Crystal  Space group  System  Functional  net spin moment [μ_B/atom]  experiment
L12 FePd3  Pm-3m  at 7.5 GPa  DFT (PBEsol)  1.1  FePd3 (Cu3Au type, Pm-3m) at ambient pressure: saturation moment per atom 1.1 μB (atomically ordered, low temperature)